Simulation summary

r2SCAN predicts that a tetragonal Ti₄Re₃Pd(101) slab (P4/mmm) has a work function Φ of 4.0 eV. LDA gives a trigonal Pt₂Ti₅N₄(01-13) slab (P-3m1) a work function Φ of 3.8 eV. r2SCAN gives the (116) surface of HfNi2Si2 (I4/mmm) (no spin) a work function Φ of 4.3 eV. r2SCAN gives a monoclinic Fe₂Pd₇(010) slab (C2/m) a work function Φ of 4.7 eV.